Calculated properties

* AlIn3 in Pm-3m: r2SCAN (remark: doubtful: it includes the strain energy of another functional's geometry) ΔH$_{mix}$ from the Fm$\bar{3}$m end members Al and In 138.3 meV/atom